Simulation summary

OH/H-terminated Si(100)-(2×1) (one of each per dimer, all OH on the same side of the dimer row), Al atom (bonded to C and 2 Cl, and to O of the surface) of intact adsorbed AlMeCl2, at a coverage of 0.85/nm² | r2SCAN ΔSCF on r2SCAN+rVV10 geometries (remark: its lab check passed, but had no case like this; the surface is metastable, as it has a lower form; its calibration, in a metal, may not carry over) | Al 2p3/2 core-level binding energy (CLBE, from the surface's pre-adsorption vacuum level, aligned to one measured peak): 78.87 eV
AlN (aluminium nitride) (P6₃mc, no. 186), Y substituting for Al at a c-type threading screw dislocation (TSD), screw dislocation, b = [0001], line parallel to b, lowest-energy core configuration found, 1 defect per 10.0 Å of dislocation length | HSE06 on r2SCAN geometries (remark: not checked against measurements) | ground-state charge of the core-segregated defect with E_F at the middle of the band gap: 0.00 e | equilibrium charge state q in the bulk for E_F = E_VBM + E_g/2: 0.00 e | 0/-1 charge-state transition energy at the dislocation core, referenced to the bulk valence band edge: 3.48 eV | -1/-2 charge-state transition energy at the dislocation core, referenced to the bulk valence band edge: 3.87 eV
diamond(111):H at full coverage (one H per topmost C atom), ordered monolayer of the alkyne C12H5F17 (C-H* + R-C≡CH → C-CH=CHR*, R = 1H,1H,2H,2H-perfluorodecyl), grafting density 3.04 molecules/nm², 1 per simulation cell | optB88-vdW on rev-vdW-DF2 geometries (remark: this kind of calculation missed its lab check; such changes were mostly too negative) | work function shift relative to the uncoated surface, from the vacuum potential step in the absence of band bending: 0.54 eV
reaction Ir(CH2CHCHCH2)(Cp)* → Ir(CH2CHCCH2)(Cp)* + H* on Ir(211) precovered with 1.6 (Cp) per nm², in-plane cell area 1.82 nm² | optB88-vdW//rev-vdW-DF2 (remark: the same calculation in rev-vdW-DF2 missed its lab check on clean surfaces' barriers) | E_a from the adsorbed reactant: 0.92 eV | TS energy vs. gas-phase reactant: -2.94 eV
gaseous SbMe2(NEtMe), name: (ethylmethylamido)dimethylantimony | ωB97X-D3(BJ) | shortest centre–ligand Sb–C bond distance: 2.135 Å | longest center-to-ligand Sb–C distance: 2.145 Å | Sb–N separation: 2.025 Å | C–Sb–C angle: 94 ° | smallest angle subtended at antimony by its carbon and nitrogen neighbours: 96 ° | maximum C-Sb-N angle: 100 °
Mo(CH₂CHCHCH₂)₃(ads) → Mo(CH₂CHCHCH₂)₂(CH₂CHCHCH)(ads) + H(ads) on Mo(110) at a NH precoverage of 9.1 nm⁻², in-plane cell area 1.75 nm² | rev-vdW-DF2 (remark: this method missed its lab check on clean surfaces' barriers; the layer has a lower arrangement that the search missed; the barrier may be too low, as DFT didn't follow the whole path; it binds differently on the clean surface) | change in transition-state energy from the clean surface, with both energies relative to the gas: 5.99 eV
BaF2(111), ligand transfer F* + BCl3 → Cl* + BFCl2, which hands Cl to a top Ba atom (originally bonded to 7 F), 1.48 nm² cell | r2SCAN+rVV10 (remark: not checked against measurements) | energy of the most stable bound state found, relative to the separated reactants: -2.44 eV | reaction energy from the most strongly bound state found to the separated products: 1.55 eV
HfSiO₄ (hafnium orthosilicate) (I4₁/amd, no. 141), diffusion of O-site C via O vacancies, path: the lowest for long-range travel along one line, charge -2 | r²SCAN (remark: a rival form or path lies close; not checked against measurements) | ΔP_min, lowest principal value of the transition-state elastic dipole tensor less the orientational average of the ground-state one (P > 0 for expansion): 5.5 eV | middle eigenvalue of ΔP = P_saddle − ⟨P_ground state⟩, with ⟨ ⟩ the average over orientations (positive for lattice expansion): 9.5 eV | largest principal value of the saddle-point elastic dipole tensor relative to the orientationally averaged ground-state dipole tensor (positive for lattice expansion): 19.8 eV